Computed values

DFT (r2SCAN) predicts that Ba2Cd3Bi4 [Cmce] (r2SCAN structure, axes a < c < b) (remark: without dispersion, so weakly bound layers or chains may lie too far apart) has a ballistic conductance per area (across the (001) plane) of 0.132 ×10¹⁵ S/m², a ballistic conductance per area (across the (100) plane) of 0.290 ×10¹⁵ S/m², a ballistic conductance per area (across the (010) plane) of 0.0849 ×10¹⁵ S/m², a ballistic conductance per area (across the (110) plane) of 0.272 ×10¹⁵ S/m², a ballistic conductance per area (across the (101) plane) of 0.253 ×10¹⁵ S/m² and a ballistic conductance per area (across the (011) plane) of 0.125 ×10¹⁵ S/m².
RPBE predicts that HfRh3 [Pm-3m] (remark: not checked against measurements) has a ballistic conductance per area (across the (001) plane) of 0.995 ×10¹⁵ S/m², a ballistic conductance per area (across the (110) plane) of 0.999 ×10¹⁵ S/m², a ballistic conductance per area (across the (111) plane) of 1.02 ×10¹⁵ S/m² and a ballistic conductance per area (mean over all planes) of 1.01 ×10¹⁵ S/m².
hybrid DFT (HSE06) gives CrB-type MoB (remark: not checked against measurements) a ballistic conductance per area (across the (111) plane) of 1.02 ×10¹⁵ S/m² and a ballistic conductance per area (mean over all planes) of 1.00 ×10¹⁵ S/m².
hybrid DFT (HSE06) gives YNi2Ge2 [I4/mmm] (r2SCAN structure) a ballistic conductance per area (across the (001) plane) of 0.763 ×10¹⁵ S/m², a ballistic conductance per area (across the (100) plane) of 0.626 ×10¹⁵ S/m², a ballistic conductance per area (across the (110) plane) of 0.606 ×10¹⁵ S/m², a ballistic conductance per area (across the (101) plane) of 0.670 ×10¹⁵ S/m² and a ballistic conductance per area (across the (111) plane) of 0.630 ×10¹⁵ S/m².
hybrid DFT (HSE06) predicts that orthorhombic Li7Sn2 [Cmmm, orthorhombic] (r²SCAN geometry, c < a < b setting) has a ballistic conductance per area (across the (001) plane) of 0.197 ×10¹⁵ S/m², a ballistic conductance per area (across the (100) plane) of 0.131 ×10¹⁵ S/m², a ballistic conductance per area (across the (010) plane) of 0.0616 ×10¹⁵ S/m², a ballistic conductance per area (across the (110) plane) of 0.113 ×10¹⁵ S/m², a ballistic conductance per area (across the (101) plane) of 0.192 ×10¹⁵ S/m² and a ballistic conductance per area (across the (011) plane) of 0.191 ×10¹⁵ S/m².
hybrid DFT (HSE06) gives Ti2Ga3 [P4/m] (r2SCAN structure) a ballistic conductance per area (across the (001) plane) of 0.383 ×10¹⁵ S/m², a ballistic conductance per area (across the (100) plane) of 0.509 ×10¹⁵ S/m², a ballistic conductance per area (across the (110) plane) of 0.510 ×10¹⁵ S/m², a ballistic conductance per area (across the (101) plane) of 0.450 ×10¹⁵ S/m² and a ballistic conductance per area (across the (111) plane) of 0.467 ×10¹⁵ S/m².
hybrid DFT (HSE06) predicts that rock-salt LaSe (r2SCAN-relaxed structure) (remark: without dispersion, so weakly bound layers or chains may lie too far apart) has a ballistic conductance per area (across the (001) plane) of 0.586 ×10¹⁵ S/m², a ballistic conductance per area (across the (110) plane) of 0.618 ×10¹⁵ S/m² and a ballistic conductance per area (across the (111) plane) of 0.629 ×10¹⁵ S/m².
RPBE gives rock-salt HfN (remark: not checked against measurements) a ballistic conductance per area (across the (001) plane) of 1.04 ×10¹⁵ S/m², a ballistic conductance per area (across the (110) plane) of 1.13 ×10¹⁵ S/m², a ballistic conductance per area (across the (111) plane) of 1.16 ×10¹⁵ S/m² and a ballistic conductance per area (mean over all planes) of 1.12 ×10¹⁵ S/m².